First-principles data

| formula | space group | case | method | remark | highest zone-center phonon [cm-1] |
|---|---|---|---|---|---|
| AlGaN₂ | P3m1 | - | DFT (PBE) | without LO-TO splitting | 685 |
| Li2SiO3 | Cmc21 | -2.4% biaxial strain in the (100) plane | r2SCAN meta-GGA | without LO-TO splitting | 1052 |
| InBN₂ | P3m1 | - | MACE-MPA-0 (machine-learned potential) | without LO-TO splitting | 1050 |
| NaBaZrNbO₆ | F4̄3m | - | SevenNet-0 (machine-learned potential) | without LO-TO splitting | 823 |